HSE06 gives AlHf2 (space group P6_3/mmc) a lowest optical phonon frequency at Γ (imaginary shown as negative) of 86.70 cm-1.